Simulation summary

According to r²SCAN, V2RuGe6 in No. 21 has an atomic volume of 14 Å3/atom.
According to r²SCAN, YbPaO3 in No. 62 has an enthalpy of formation of -3.5 eV atom⁻¹.
At the r2SCAN+rVV10 level, Be2(BO3)(OH) in No. 5 shows a magnetic moment of 0.0 Bohr magnetons per atom.
At the r²SCAN level, SrIr2As2 in No. 139 shows a K0 of 98 GPa.